Computed values

formula & symmetry & system & theory & remark & result \\
\hline
orthorhombic CoSbS & Pca2₁, no. 29 & - & DFT (r2SCAN) & - & highest zone-center phonon frequency of the computed cell 370.6 1/cm \\
hexagonal Fe-Co compound FeCo₅ & P-62m, no. 189 & - & EAM (force field) & - & highest zone-center phonon frequency of the computed cell 315.1 1/cm; alloy formation energy referenced to the P63/mmc phases of cobalt and iron -8.629 meV/atom \\
Cs2NaAsBr2Cl4 & I4/mmm & - & hybrid DFT (HSE06) & - & highest zone-center phonon frequency of the computed cell 254.8 1/cm; harmonic mean of the directional hole effective masses 2.186 m0 \\
RhAsSe & P213 & - & DFT-PBEsol & - & highest zone-center phonon frequency of the computed cell 276.5 1/cm \\
cubic La₃ScS (lanthanum scandium sulfide) & Pm-3m, no. 221 & - & DFT (r2SCAN) & - & highest zone-center phonon frequency of the computed cell 322.9 1/cm \\
orthorhombic KBr (potassium bromide) & Cmcm, no. 63 & - & DFT (r2SCAN) & - & highest zone-center phonon frequency of the computed cell 135.7 1/cm \\
LaAsO4 & I41/amd & - & HISS & - & highest zone-center phonon frequency of the computed cell 911.8 1/cm \\
orthorhombic Cd₃HgSTe₃ & Amm2, no. 38 & - & DFT-PBEsol & - & highest zone-center phonon frequency of the computed cell 248.9 1/cm \\
orthorhombic Rb₂TaF₄ (rubidium tantalum fluoride) & Fmmm, no. 69 & - & PET-OMat-S (machine-learned potential) & doubtful: the cells may differ in a second way, such as a distortion that only some of them made, so their differences needn't come from the stated change & highest zone-center phonon frequency of the computed cell 392.9 1/cm \\
monoclinic Co-Mo compound CoMo₃ & C2/m, no. 12 & - & EAM (force field) & - & highest zone-center phonon frequency of the computed cell 284.4 1/cm \\
rhombohedral NaAuF₂ (sodium gold fluoride) & R-3m, no. 166 & - & DFT-PBEsol & - & highest zone-center phonon frequency of the computed cell 495.0 1/cm \\
triclinic AsPO₂F₂ & P1, no. 1 & - & rVV10 & - & highest zone-center phonon frequency of the computed cell 831.0 1/cm \\
LaBr3 & Cmcm & - & vdW-DF3-opt2 & - & highest zone-center phonon frequency of the computed cell 161.7 1/cm \\
monoclinic Nb₂Ta₂AsP₃ & Cm, no. 8 & - & DFT (r2SCAN) & - & highest zone-center phonon frequency of the computed cell 394.6 1/cm; alloy formation enthalpy from the Cm parent compounds Nb₄AsP₃ and Ta₄AsP₃ -0.440 meV/atom \\
tetragonal FrNaSe (francium sodium selenide) & P4/nmm, no. 129 & - & DFT-PBEsol & - & highest zone-center phonon frequency of the computed cell 197.0 1/cm \\
hexagonal Sr₂BaBPO₃ & P6₃mc, no. 186 & - & DFT (r2SCAN) & - & highest zone-center phonon frequency of the computed cell 1245 1/cm; alloy formation enthalpy from the P63/mmc parent compounds Sr₃BPO₃ and Ba₃BPO₃ -2.264 meV/atom \\
triclinic H₄MgCdO₄ & P1, no. 1 & - & DFT (r2SCAN) & - & highest zone-center phonon frequency of the computed cell 3801 1/cm; alloy formation enthalpy from the Cm parent compounds H₂CdO₂ and H₂MgO₂ 8.938 meV/atom \\
orthorhombic TeSeO₄ & Ima2, no. 46 & - & hybrid DFT (HSE06) & - & highest zone-center phonon frequency of the computed cell 861.9 1/cm \\
monoclinic HgTeSeS & C2/m, no. 12 & - & HSE06+D3 & - & highest zone-center phonon frequency of the computed cell 343.8 1/cm \\
orthorhombic AlWSe₂S₂ & Cmmm, no. 65 & - & SevenNet-l3i5 (machine-learned potential) & - & highest zone-center phonon frequency of the computed cell 426.0 1/cm \\
tetragonal Nb-Ru-In compound NbRu₂In & I4/mmm, no. 139 & - & PET-OMAD-S (machine-learned potential) & - & highest zone-center phonon frequency of the computed cell 238.8 1/cm \\
tetragonal Pt-Mn compound PtMn & P4/mmm, no. 123 & uniaxial [001] strain of +0.8% & MACE-MPA-0 (machine-learned potential) & - & highest zone-center phonon frequency of the computed cell 224.6 1/cm; strain energy 0.363 meV/atom; applied uniaxial stress (σ > 0 for tension) 0.996 GPa \\
rock-salt YAs & - & - & DFT-PBEsol & - & highest zone-center phonon frequency of the computed cell 202.6 1/cm \\
orthorhombic SbSeBr & Cmc2₁, no. 36 & - & r2SCAN+D3(BJ) & - & highest zone-center phonon frequency of the computed cell 220.3 1/cm \\